With hybrid DFT (HSE06), we obtain for SbSCl (space group P4/nmm) a calculated least direct gap of 0.24 eV. With hybrid DFT (HSE06), we obtain for β-GaS a calculated least direct gap of 2.76 eV. In experiments on it, the smallest direct gap is 3.1 eV (hexagonal layered). With DFT (r2SCAN), we obtain for K2Be(CO3)2 (space group C2) a calculated least direct gap of 5.49 eV. Calculations on Rb2CuGaF6 (space group Fm-3m) with hybrid DFT (HSE06) yield a calculated least direct gap of 3.01 eV, a density of 4.65 g/cm³ and an energy above competing phases of 55 meV/atom.